DFT results

* wurtzite GaN, Al–Ca complex (Al_Ga–Ca_Ga), charge -1, atom: Ca with 4 N at 2.22 to 2.24 Å, part of the defect: r2SCAN ΔSCF (remark: such values missed their lab check, which had only other elements) Ca 2p core-level binding energy shift relative to substitutional Ca on the Ga site in charge state -1 0.04 eV, Ca 2p initial-state CLS vs. Ca_Ga (q = -1) 0.04 eV, core-hole screening contribution to the Ca 2p binding-energy shift with respect to substitutional Ca_Ga with charge -1 0.00 eV
* monoclinic HfO₂ (#14), Ca–Cu complex (Ca_Hf–Cuᵢ), charge +1, atom: Ca with 7 O at 2.20 to 2.38 Å and 1 Cu at 2.56 Å, part of the defect: HSE06 ΔSCF on r2SCAN geometries (remark: such values missed their lab check, which had only other elements) Ca 2p core-level binding energy shift relative to substitutional Ca on the Hf site in charge state -2 0.74 eV
* cubic Y2O3 (Ia-3), Ca on Y's site next to a vacancy of O, charge -1, on the Y site with 6 O at 2.28 Å, atom: Ca with 5 O at 2.33 to 2.37 Å, part of the defect: HSE06 ΔSCF on r2SCAN geometries (remark: such values missed their lab check, which had only other elements) Ca 2p core-level binding energy shift relative to substitutional Ca on the Y site in charge state -1 -0.48 eV
* rhombohedral perovskite LaAlO₃, Ca–Hf complex (Ca_La–Hf_Al), charge 0, atom: Ca with 12 O at 2.45 to 3.06 Å and 1 Al at 3.11 Å, part of the defect: r2SCAN ΔSCF (remark: such values missed their lab check, which had only other elements) Ca 2p core-level binding energy shift relative to substitutional Ca on the La site in charge state -1 0.13 eV, Ca 2p initial-state CLS vs. Ca_La (q = -1) 0.13 eV, core-hole screening contribution to the Ca 2p binding-energy shift with respect to substitutional Ca_La with charge -1 0.00 eV
* beta-Ga₂O₃, Ca–Cl complex (Ca_Ga–Cl_O), charge 0, on the Ga site with 6 O at 1.94 to 2.07 Å and the O site with 3 Ga at 1.84 to 1.94 Å, atom: Ca with 5 O at 2.12 to 2.30 Å and 1 Cl at 2.55 Å, part of the defect: HSE06 ΔSCF on r2SCAN geometries (remark: such values missed their lab check, which had only other elements) Ca 2p core-level binding energy shift relative to substitutional Ca on the Ga site in charge state -1 0.57 eV